First-principles data

Task: estimate the DFT (PBE) result for a neutral Pt vacancy in tetragonal Pt2CuAl in P4/mmm, tetragonal (32-atom cell).
Answer: density of states within about 0.4 eV of the Fermi level 0.243 states/eV per atom

Task: estimate the DFT-LDA result for P substituting for Se (next to 2 Sn and 1 Ta) in TaSnS2Se2 in Pm (1 in 8).
Answer: density of states within about 0.4 eV of the Fermi level 0.311 states/eV per atom

Task: estimate the r²SCAN+D3(BJ) result for Sb at the S position (next to 3 Mo) in trigonal TiMoS2Te2 in P3m1, trigonal (1 in 8).
Answer: density of states within about 0.4 eV of the Fermi level 0.438 states/eV per atom

Task: estimate the DFT-LDA result for a two-dimensional (2D) nanosheet of ZrSnTe4.
Answer: density of states within about 0.4 eV of the Fermi level 0.429 states/eV per atom

Task: estimate the DFT (PBEsol) result for Mo at the Ti position in tetragonal Ti4NbRu5 in P4/m, tetragonal (1 in 12).
Answer: density of states within about 0.4 eV of the Fermi level 0.571 states/eV per atom

Task: estimate the RPBE result for Ag substituting for Pt (next to 2 Au and 10 Pt) in Pt3Au in Cmmm (4.17% Ag).
Answer: density of states within about 0.4 eV of the Fermi level 1.019 states/eV per atom

Task: estimate the DFT (r2SCAN) result for Zn3Ag5 in Amm2.
Answer: density of states within about 0.4 eV of the Fermi level 0.266 states/eV per atom

Q: What does DFT (PBEsol) give for monoclinic NiAl7 in C2/m, monoclinic?
A: The density of states within about 0.4 eV of the Fermi level is 0.366 states/eV per atom.

Q: What does DFT (PBEsol) give for a neutral Pt-on-Mg antisite defect in hexagonal LiMgPt4 in P-6, hexagonal (36-atom cell)?
A: The density of states within about 0.4 eV of the Fermi level is 0.634 states/eV per atom.

Q: What does DFT (r2SCAN) give for tetragonal zirconium trialuminide?
A: The density of states within about 0.4 eV of the Fermi level is 0.242 states/eV per atom.

Task: estimate the DFT (PBE) result for a neutral Zr vacancy (next to 3 C and 3 N) in trigonal Zr3CN2 in P-3m1, trigonal (24-atom cell).
Answer: density of states within about 0.4 eV of the Fermi level 0.182 states/eV per atom

Task: estimate the DFT (PBE) result for a two-dimensional (2D) nanosheet of ordered Sn0.5Si0.5S0.5Te1.5.
Answer: density of states within about 0.4 eV of the Fermi level 0.373 states/eV per atom